First-principles data

According to optB88-vdW//rev-vdW-DF2, the reaction Sc(MeCp)* → Sc(cyclo[C(CH2)CHCHCHCH])* + H* on Al/Sc-terminated Al3Sc(111) (remark: the same calculation in rev-vdW-DF2 missed its lab check; the barrier may be too low, as DFT didn't follow the whole path) has an activation barrier from the adsorbed reactant of 1.03 eV. At the CCSD(T)//ωB97X-D3(BJ) level, the gas-phase dissociative ionization e⁻ + LaH(NHMe)2 → La(NHMe)2 + H⁺ + 2 e⁻ (remark: not checked against measurements) shows a thermochemical threshold energy at 0 K of 16.45 eV. At the r2SCAN level, nitrogen incorporated in place of oxygen in an amorphous oxide of In, Ga and Zn in the atomic ratio 3:2:1 (charge +1, as N bonded to an O, with O bonded to In at 2.15 Å, In at 2.16 Å, Ga at 2.28 Å, and N bonded to Ga at 1.89 Å, Ga at 1.95 Å, In at 2.38 Å) (remark: a learned potential made the glass) shows a O-N bond length of 1.522 Å, a highest harmonic wavenumber of the defect's atoms, with the host held of 825 cm-1, a Bader charge of that O of -0.90 e and a Bader charge of that N of -0.92 e. At the LAK on r2SCAN geometries level, a Zn atom (bonded to 4 O; 3.19 Å from the defect) (the higher in coupling of 2 such) at an O vacancy holding two H (charge +2; as one H on metal and a hydroxyl; the missing O was bonded to 3 Zn; nearest metals Zn at 1.8 Å, Zn at 2.2 Å, Zn at 2.5 Å, Zn at 3.2 Å and In at 3.7 Å) in amorphous InGaZnO4 (cooled at 270 K/ps) (remark: such values missed their lab check; a learned potential made the glass) shows a quadrupole coupling C_Q of ⁶⁷Zn of 25.6 MHz. According to r2SCAN+rVV10//rev-vdW-DF2, CH2CHI on Ir(111) (remark: the same calculation in rev-vdW-DF2 missed its lab check on binding energies; some starts fell apart, so it may be short-lived) has a harmonic free energy of adsorption at 10 Pa (200 °C) of -0.85 eV, a harmonic free energy of adsorption at 10 Pa (300 °C) of -0.57 eV and a harmonic free energy of adsorption at 10 Pa (400 °C) of -0.30 eV. According to PBE0-D3(BJ) on r2SCAN+rVV10 geometries, the reaction Si-C + HF → Si-F + H-C of one molecule with one Si-C bond in amorphous SiOC (9 at.% C, no H, modeled as Si42C10O64) (lowest found in a search over such bonds) (remark: the same calculation in r2SCAN+rVV10 missed its lab check on reaction energies; the glass is a bond-switching model) has a reaction energy (from the free gas and the empty glass, negative if favourable) of -2.43 eV. At the r2SCAN+rVV10 level, polar orthorhombic ZrO2 with both Si substitution (6.25% of cation sites) and uncompensated O-site vacancies (1.56% of O sites) (stress-free, one quasi-random Zr30Si2O63 cell) shows a mean Born effective charge of Si of 4.15 e, a mean Born effective charge of Zr of 5.27 e and a mean Born effective charge of O of -2.64 e. At the r2SCAN level, CsCl-type CaPd (space group Pm-3m) (r2SCAN structure) shows a product ρλ of resistivity and mean free path (constant mean free path) of 17.1 ×10⁻¹⁶ Ω m². At the r2SCAN-D4/SMD//B3LYP-D4 level, the splitting of SiH3-OH at its Si-O bond by HF2⁻ dissolved in water (3 further explicit waters, etchant at 1 mol/L, associative path) (remark: this method missed its lab check) shows a Gibbs energy barrier at 25 °C (largest rise from the reactants or any minimum reached first) of 46.6 kJ/mol and a log10 of the Eyring rate per bond in s⁻¹ (25 °C, 1 mol/L of etchant) of 4.6. At the transition-state theory on ωB97M-V//r2SCAN+rVV10 level, the reaction O-H* + GaMe3 → O-GaMe2* + CH4 (GaMe3 = trimethylgallium) at a full inhibitor layer of aniline (bound by aniline + OH* → C6H6N* + H2O; 4.5 per nm²) on amorphous Al2O3 film surface with an areal OH density of 7.2/nm² (1.11 nm² cell, gas at 10 Pa) (remark: not checked against measurements; one patch of a glass that a learned potential made; the slab has a lower form; with estimated vibrations) shows a log10 of the net rate per site in s⁻¹, ignoring competing reactions (150 °C) of -14.1, a log10 of the net rate per site in s⁻¹, ignoring competing reactions (250 °C) of -12.1 and a log10 of the net rate per site in s⁻¹, ignoring competing reactions (350 °C) of -10.7. According to ωB97M-V/SMD//B3LYP-D4, the cleavage of the Si–Si bond in the Si cluster model SiF3-SiH3 by aqueous OH⁻ (3 further explicit waters, etchant at 1 mol/L, an alternative to the lowest path found, associative path) (remark: this method missed its lab check; rough, as a constrained structure stands in for a saddle) has a Gibbs energy barrier at 25 °C (largest rise from the reactants or any minimum reached first) of 75.9 kJ/mol. At the RPBE//rev-vdW-DF2 level, bromine adatom layer on the silicon-terminated Mo3Si(110) surface (1.35 nm² cell) (remark: not checked against measurements; the surface itself rearranges) shows a mean formation energy per adsorbate (10.3 per nm², against Br2(g)) of -0.67 eV. At the LAK on r2SCAN geometries level, an O atom (bonded to 2 In and 2 Ga; 3.59 Å from the defect) at interstitial H (charge -1; as H on metal; nearest metals Ga at 1.7 Å, Ga at 1.8 Å, In at 2.7 Å, Zn at 3.0 Å and Ga at 3.3 Å) in amorphous InGaZnO_x (In/Ga/Zn molar ratio 2/1/2) (remark: such values missed their lab check; a learned potential made the glass; usually not the lowest form at this charge; the sign means little, as η is near 1) shows a quadrupole coupling C_Q of ¹⁷O of 1.94 MHz. According to LAK on r2SCAN geometries, a Zn atom (bonded to 4 O; 3.87 Å from the defect) at an O vacancy holding one H (charge +1; as H on metal; the missing O was bonded to 1 In and 2 Ga; nearest metals Ga at 1.9 Å, Ga at 1.9 Å, In at 2.7 Å, Zn at 3.4 Å and In at 3.5 Å) in amorphous InGaZnO_x (In/Ga/Zn molar ratio 1/3/2) (remark: such values missed their lab check; a learned potential made the glass) has a quadrupole coupling C_Q of ⁶⁷Zn of -28.2 MHz. At the HSE06 level, V_O + H near the Si4O5N2/Si(001) interface (0.3 Å into the amorphous Si4O5N2 from interface 1) (remark: one site in one model; not checked against measurements) shows a binding energy (positive if bound) relative to a free H atom (charge 0 before and after) of 1.82 eV, a binding energy (positive if bound) relative to a free H atom (Fermi level at the VBM of Si) of 2.54 eV and a binding energy (positive if bound) relative to a free H atom (Fermi level at mid-gap of Si) of 1.98 eV. According to LDA, Pca2_1 ZrO2:(Y,Gd) with 6.25% Y and 6.25% Gd on the cation sublattice and 3.12% charge-compensating V_O on the O sublattice (stress-free, one quasi-random Zr28Y2Gd2O62 cell, single domain, axis 1 the long one and 3 along the polarization as counted from fluorite) (remark: not checked against measurements; a more distorted form of the stress-free polar phase is lower) has an elastic constant C44 of 65 GPa, an elastic constant C55 of 65 GPa and an elastic constant C66 of 98 GPa.